{"compound": "amorphous InGaZnO4 (cooled at 270 K/ps)", "system": "O atom (bonded to 1 In, 2 Ga and 1 Zn; 3.82 Å from the defect) at interstitial H (charge -1; as H on metal; nearest metals Zn at 1.7 Å, In at 1.8 Å, Ga at 2.5 Å, Zn at 3.3 Å and Zn at 3.3 Å)", "method": "DFT-r2SCAN", "remark": "not checked against measurements; a learned potential made the glass; usually not the lowest form at this charge; without the cell's charged background, about 0.2 eV higher per unit of positive charge; with the core hole its sign may differ", "initial-state contribution to the O 1s binding energy shift from the average over O atoms in the defect-free film [eV]": 0.51, "initial-state contribution to the O 1s binding energy shift, referenced to the same atom with no defect present [eV]": 0.22}